| compound | symmetry | functional | result |
|---|---|---|---|
| TiTaP2 | P-3m1 | r2SCAN | imaginary part of the interband dielectric function at 0.5 eV 51; imaginary part of the interband dielectric function at 0.75 eV 29; imaginary part of the interband dielectric function at 1 eV 28; imaginary part of the interband dielectric function at 1.25 eV 27; imaginary part of the interband dielectric function at 1.5 eV 25; imaginary part of the interband dielectric function at 2 eV 19 |
| Cu12GaAl3 | P4/mmm | r2SCAN | imaginary part of the interband dielectric function at 0.5 eV 30; imaginary part of the interband dielectric function at 0.75 eV 6.4; imaginary part of the interband dielectric function at 1 eV 2.6; imaginary part of the interband dielectric function at 1.25 eV 1.6; imaginary part of the interband dielectric function at 1.5 eV 1.3; imaginary part of the interband dielectric function at 2 eV 3.8 |
| HfCoAs | Pnma | r2SCAN | imaginary part of the interband dielectric function at 0.5 eV 28; imaginary part of the interband dielectric function at 0.75 eV 27; imaginary part of the interband dielectric function at 1 eV 36; imaginary part of the interband dielectric function at 1.25 eV 36; imaginary part of the interband dielectric function at 1.5 eV 29; imaginary part of the interband dielectric function at 2 eV 21 |
| TiNbPdZn | P4mm | r2SCAN | imaginary part of the interband dielectric function at 3 eV 16; imaginary part of the interband dielectric function at 5 eV 9.0 |
| Mg2Al3Si2 | C2/m | r2SCAN | imaginary part of the interband dielectric function at 3 eV 22; imaginary part of the interband dielectric function at 5 eV 4.2 |
| Ca3Cu11 | Immm | r2SCAN | imaginary part of the interband dielectric function at 0.5 eV 79; imaginary part of the interband dielectric function at 0.75 eV 56; imaginary part of the interband dielectric function at 1 eV 29; imaginary part of the interband dielectric function at 1.25 eV 19; imaginary part of the interband dielectric function at 1.5 eV 13; imaginary part of the interband dielectric function at 2 eV 8.9 |
| Sb4Te3 | R-3m | r²SCAN+rVV10 | imaginary part of the interband dielectric function at 0.5 eV 34; imaginary part of the interband dielectric function at 0.75 eV 36; imaginary part of the interband dielectric function at 1 eV 41; imaginary part of the interband dielectric function at 1.25 eV 53; imaginary part of the interband dielectric function at 1.5 eV 57; imaginary part of the interband dielectric function at 2 eV 51 |
| V2Mn3Si | Cmmm | r2SCAN | imaginary part of the interband dielectric function at 0.5 eV 25; imaginary part of the interband dielectric function at 0.75 eV 27; imaginary part of the interband dielectric function at 1 eV 26; imaginary part of the interband dielectric function at 1.25 eV 24; imaginary part of the interband dielectric function at 1.5 eV 22; imaginary part of the interband dielectric function at 2 eV 21 |